Sc3RuPd2 (P4/mmm) by r2SCAN -> calculated bandgap 0.00 eV
Sr3Fe2O4Cl2 (I4/mmm), neutral Sr vacancy (VSr) (8-fold site), supercell of 33 atoms by HSE06 -> total spin magnetic moment of the cell 26 μB, largest local spin magnetic moment μ_spin 3.940 μB
Sr4CuNi3Ge2Si2 (Fmm2) by r2SCAN -> density 4.535 g/cm^3, average nearest-neighbor distance 2.603 Å, cell length a 8.167 Å, cell length b 8.186 Å, unit-cell parameter c 17.34 Å, mean interatomic distance between nickel and its 4 nearest neighbouring atoms 2.327 Å
BaMg2LaCo (P4/mmm), neutral La vacancy (VLa), 30-atom simulation cell, with respect to the elemental phases by OFR2 (remark: doubtful: it includes the strain energy of another functional's geometry) -> E_form 2.13 eV
Bi2SSe2 (R3m), isolated sheet, thickness of 3 layers by HSE06+D3 -> calculated bandgap 0.85 eV
wolframite indium orthotantalate, Ge incorporated on the Ta sublattice (GeTa), 1/4 substitution by LDA (remark: doubtful: it includes the strain energy of another functional's geometry) -> substitution energy 6.70 eV
NiPt3Ag5 (Imm2) by SevenNet-l3i5 (machine-learned potential) -> polycrystalline transverse sound velocity 1.521 km/s, θD from the mean sound velocity 200.9 K
Sb2S2Te (R3m), sheet, 1 layer by PBEsol+D3(BJ) (remark: doubtful) -> electron affinity χ 3.96 eV
(110) MgPd2Sb surface (Fm-3m), 9.1 Å thick layer by HSE03+SOC (remark: doubtful: it includes the strain energy of another functional's geometry) -> surface energy per unit area 0.75 J m-2
lanthanum titanium trioxide (C2/m) by HSE06 (remark: doubtful) -> calculated bandgap 0.27 eV; vs expt.: LaTiO3 (orthorhombic perovskite, Pnma): band gap 0.2 eV (Mott gap)
CdSnAsSb (R3m), Zn incorporated on the Cd sublattice (ZnCd), 1/7 substitution by r2SCAN -> substitution energy -0.13 eV
Pd6Sn2P (P31m) by r2SCAN -> DOS within ~0.4 eV of EF 0.264 states/eV per atom